Computed values

| compound | case | method | Wiberg bond order from Hf to the ligand's phenolic O | Wiberg bond index between Hf and the ring N of the ligand | minimum Hf–OH Wiberg bond order | WBI_max(Hf–OH) |
|---|---|---|---|---|---|---|
| [Hf(C9H6NO)(OH)5]²⁻ dianion in the aqueous phase | pentagonal bipyramidal, singlet, ligand bound by 1 phenolic O and 1 ring N; ligand, in any protonation state: 8-hydroxyquinolinate | ωB97M-V/SMD//B3LYP-D4 with no outer waters | 0.41 | 0.27 | 0.60 | 0.63 |